Formula & Symmetry & Case & Method & Remark & Result \\
\hline
adsorbed F atom on suspended monolayer WSe2 (2H phase) under 2% biaxial compression & - & - & HSE06 hybrid DFT & such values missed their lab check & transition level above valence band (0/-1) 0.67 eV; transition level below conduction band (0/-1) 1.48 eV; transition level relative to the vacuum level (0/-1) -4.74 eV \\
HCOOH(ads) → COOH(ads) + H(ads) on Ru(0001) at a CH2CHCH2 precoverage of 2.9 nm⁻² & - & lateral cell area: 1.02 nm² & r2SCAN+rVV10//rev-vdW-DF2 & not checked against measurements & reaction energy (each species adsorbed separately) -1.00 eV \\
ordered Hf0.5Zr0.5O2 & Pc & Ta substitutional on Hf (Ta_Hf), polar orthorhombic phase, Hf and Zr in alternate (001) planes, charge -2, spin 1/2, about C1 symmetry, nucleus: Zr with 7 O at 2.04 to 2.25 Å, 3.4 Å from the atom with the most spin & DD-PBE0 on HSE06 geometries & not checked against measurements; this charge is never the stable one & quadrupole coupling eQVzz/h of ⁹¹Zr 25.1 MHz \\
a-Ga-Zn-O (cation ratio Ga:Zn = 1:1) & - & O atom (bonded to 2 Ga and 1 Zn; 2.96 Å from the defect) at an O vacancy holding two H (charge 0; as two H on metals; the missing O was bonded to 2 Ga and 1 Zn; nearest metals Ga at 1.8 Å, Zn at 2.0 Å, Zn at 3.0 Å, Zn at 3.1 Å and Ga at 3.2 Å) & r2SCAN meta-GGA & not checked against measurements; a learned potential made the glass; includes a lasting rearrangement of the glass; with the core hole its sign may differ & initial-state O 1s binding-energy shift (relative to its element's mean in the defect-free film) 0.08 eV; initial-state O 1s binding-energy shift (relative to the same atom without the defect) -0.09 eV \\
hydroxylated α-cristobalite SiO2(101) (single silanols, 4.9 OH/nm²) & - & band of the bend of OH bonded to Hf (mixed with the Hf-O stretch of OH bonded to Hf; torsion of OH bonded to Si; one mode per cell) at the reacting site after the step Hf-O-H* + InMe3 → Hf-O-InMe2* + CH4 (earlier: HfCl4 binds at O-H and loses Cl as HCl, then H2O replaces the grafted group's Cl with OH, releasing HCl (three times)), A_cell = 1.6 nm² & DFT (PBEsol) & not checked against measurements; noisy force constants; the product may have lower forms & infrared intensity (per cell, field normal to the surface) 12 km/mol \\
HBr adsorbate on a clean InAs(110) substrate & - & undissociated, 0.64 molecules/nm² & HSE06-D3//r2SCAN+rVV10 & the same calculation in r2SCAN+rVV10 missed its lab check; at best metastable, as a reacted form is lower in r2SCAN+rVV10 & adsorption energy (negative if bound) -0.46 eV \\
a-In-Zn-O (cation ratio In:Zn = 1:5) & - & Zn atom (bonded to 4 O at 1.95 to 2.03 Å) (the higher in coupling of 2 such), pristine, quenched model 4 & r2SCAN meta-GGA & such values missed their lab check; a learned potential made the glass & quadrupole coupling C_Q of ⁶⁷Zn 14.1 MHz; field-gradient asymmetry η 0.33 \\
alpha-quartz germanium oxide & P3_121 & vacancy–Y defect pair (Va_O–Y_Ge), q = 0, S = 1/2, approximately C1 symmetry & PBEsol on HSE06 geometries & this charge is never the stable one & net spin on all the Ge atoms 0.49 electrons; net spin on all the O atoms 0.50 electrons; net spin on all the Y atoms 0.00 electrons \\
wurtzite zinc monoxide & P6_3mc & Ag substitutional on Zn (Ag_Zn), energetically preferred configuration in each charge state & HSE06 hybrid DFT & not checked against measurements & lowest principal value of the elastic dipole (positive if it expands the crystal) (charge 0) 4.4 eV; middle principal value of the elastic dipole (positive if it expands the crystal) (charge 0) 7.5 eV; highest principal value of the elastic dipole (positive if it expands the crystal) (charge 0) 7.5 eV \\
clean TiN(100) surface & - & C atom (in CH3Cl2Si; bonded to 3 H and Si) of reacted SiMeCl3 (split into CH3Cl2Si (on Ti) and Cl (on Ti)), adsorption density 0.86 nm⁻² & RPBE ΔSCF on r2SCAN+rVV10 geometries & not checked against measurements; other products may be lower; the hole is probably overscreened in this small cell; a charge-transfer final state, so the main line may lie higher & core-level C 1s binding-energy shift (relative to C bonded to 3 H and Si in gaseous SiMeCl3, after adding the adsorbate-free surface's work function) -3.61 eV \\
gas-phase conversion of SiH2Cl2 to SiH2ClSCH3 via protonolysis by CH3SH with release of HCl & - & - & ωB97X-D3(BJ) & - & Si-S distance (new bond in the first product) 2.10 Å; Si-S Mayer bond order (new bond in the first product) 1.20; Hirshfeld charge on the Si in the first product 0.30 e; H-Cl distance (new bond in the second product) 1.28 Å; H-Cl Mayer bond order (new bond in the second product) 0.99 \\
a-Ga-Zn-O (cation ratio Ga:Zn = 1:2) & - & H atom (neighbours Ga at 1.68 Å (which has 4 O), Zn at 1.93 Å (3 O); nearest O at 2.60 and 2.66 Å) at an O vacancy holding one H (charge 0; as H on metal; the missing O was bonded to 1 Ga and 3 Zn; nearest metals Ga at 2.0 Å, Zn at 2.0 Å, Zn at 2.5 Å, Zn at 2.5 Å and Zn at 2.8 Å) & LAK on r2SCAN geometries & a learned potential made the glass; this form is never the stable one in HSE06 & net s spin on the atom (in its PAW sphere) 0.011 electrons \\